First-principles data

Q: What does RPBE on r²SCAN+rVV10 geometries give for single Sn atom on freestanding pristine monolayer GaS (remark: the same calculation in r2SCAN+rVV10 missed its lab check)?
A: The −ΔE$_{ads}$ at the most stable site, relative to the free atom is 0.36 eV and the ΔE$_{TS}$ for atom permeation, referenced to the gas-phase atom is 1.30 eV.

Q: What does rev-vdW-DF2 on r²SCAN+rVV10 geometries give for free-standing defect-free graphene with one Ir adatom, at 2% biaxial tensile strain (remark: the same calculation in r2SCAN+rVV10 missed its lab check)?
A: The −ΔE$_{ads}$ at the most stable site, relative to the free atom is 1.65 eV and the ΔE$_{TS}$ for atom permeation, referenced to the gas-phase atom is 4.97 eV.

Task: estimate the rev-vdW-DF2 on r²SCAN+rVV10 geometries result for Ag adatom on free-standing 1H-WSe$_{2}$ monolayer with a WSe_3 vacancy cut from the upper face, one W removed with three of its Se neighbours (remark: the same calculation in r2SCAN+rVV10 missed its lab check).
Answer: −ΔE$_{ads}$ at the most stable site, relative to the free atom 2.37 eV, ΔE$_{TS}$ for atom permeation, referenced to the gas-phase atom -2.12 eV, ΔE at the most stable site, relative to an adatom on the defect-free sheet -1.78 eV and transition-state energy for passing through the sheet, relative to an adatom on the pristine sheet -1.53 eV

Q: What does RPBE on r²SCAN+rVV10 geometries give for a single vanadium atom on free-standing graphene with a V2(555-777) defect (remark: the same calculation in r2SCAN+rVV10 missed its lab check)?
A: The −ΔE$_{ads}$ at the most stable site, relative to the free atom is 2.30 eV, the ΔE$_{TS}$ for atom permeation, referenced to the gas-phase atom is 0.82 eV, the ΔE at the most stable site, relative to an adatom on the defect-free sheet is -1.65 eV and the transition-state energy for passing through the sheet, relative to an adatom on the pristine sheet is 1.47 eV.

Q: What does r²SCAN+rVV10 give for Co single atom + V_Se(top) in free-standing 1H-WSe$_{2}$ monolayer (remark: this method missed its lab check)?
A: The −ΔE$_{ads}$ at the most stable site, relative to the free atom is 3.83 eV, the ΔE$_{TS}$ for atom permeation, referenced to the gas-phase atom is -0.98 eV, the energy at the most stable site relative to bulk Co is 1.07 eV, the energy of the penetration transition state referenced to bulk Co is 3.91 eV, the ΔE at the most stable site, relative to an adatom on the defect-free sheet is -2.11 eV and the transition-state energy for passing through the sheet, relative to an adatom on the pristine sheet is 0.73 eV.

Task: estimate the RPBE on rescaled r²SCAN geometries result for the Ta-O pair (Ta on Al's site and interstitial O) in Al (space group Fm-3m) (108-site supercell, 4.31 Å apart, sharing 1 host neighbour, O beside 4 Al) (remark: not checked against measurements; takes r2SCAN's k-mesh correction, which is too large for this functional; the interaction reaches far, so further shells and periodic images may matter).
Answer: pair binding energy (positive when binding is favorable) 0.110 eV

Q: What does DFT (r2SCAN) give for the Cl-S pair (Cl on Cu's site and S on Cu's site) in Cu (space group Fm-3m) (108-site supercell, 3.03 Å apart, on lattice sites 2.53 Å apart, sharing no host neighbours) (remark: this method missed its lab check on indium's pairs in Cu and Ag; the interaction reaches far, so further shells and periodic images may matter)?
A: The pair binding energy (positive when binding is favorable) is 0.494 eV.

Task: estimate the HSE06+rVV10 on r²SCAN+rVV10 geometries result for single Al atom on free-standing monolayer 1H-MoSe$_{2}$ with a single Mo vacancy (remark: the same calculation in r2SCAN+rVV10 missed its lab check).
Answer: −ΔE$_{ads}$ at the most stable site, relative to the free atom 7.64 eV and ΔE at the most stable site, relative to an adatom on the defect-free sheet -6.15 eV

Task: estimate the r²SCAN+rVV10 result for single Mo atom on free-standing monolayer 1H-WSe$_{2}$ with a V_WSe6 vacancy complex (one W and its six Se neighbours missing) (remark: this method missed its lab check; the empty opening is metastable).
Answer: −ΔE$_{ads}$ at the most stable site, relative to the free atom 6.34 eV, ΔE$_{TS}$ for atom permeation, referenced to the gas-phase atom -5.89 eV, energy at the most stable site relative to bulk Mo -0.35 eV, energy of the penetration transition state referenced to bulk Mo 0.10 eV, ΔE at the most stable site, relative to an adatom on the defect-free sheet -5.61 eV and transition-state energy for passing through the sheet, relative to an adatom on the pristine sheet -5.16 eV

Q: What does HSE06+rVV10 on r²SCAN+rVV10 geometries give for Cu adatom on free-standing 1H-WSe$_{2}$ monolayer with a WSe_3 vacancy cut from the upper face, one W removed with three of its Se neighbours (remark: the same calculation in r2SCAN+rVV10 missed its lab check)?
A: The −ΔE$_{ads}$ at the most stable site, relative to the free atom is 3.48 eV, the ΔE$_{TS}$ for atom permeation, referenced to the gas-phase atom is -3.45 eV, the ΔE at the most stable site, relative to an adatom on the defect-free sheet is -2.56 eV and the transition-state energy for passing through the sheet, relative to an adatom on the pristine sheet is -2.53 eV.

Q: What does DFT (r2SCAN) give for the H_i–H_i defect pair in ruthenium (space group P6$_{3}$/mmc) (supercell of 96 sites, d(H–H) = 4.70 Å, no host neighbors in common, CN(H–Ru) = 6 each) (remark: not checked against measurements)?
A: The pair binding energy (positive when binding is favorable) is -0.005 eV.

Task: estimate the r²SCAN+rVV10 result for Ir adatom on free-standing 1H-MoSe$_{2}$ monolayer with a MoSe_3 vacancy cut from the upper face, one Mo removed with three of its Se neighbours (remark: this method missed its lab check).
Answer: −ΔE$_{ads}$ at the most stable site, relative to the free atom 7.72 eV, energy at the most stable site relative to bulk Ir -0.14 eV and ΔE at the most stable site, relative to an adatom on the defect-free sheet -4.82 eV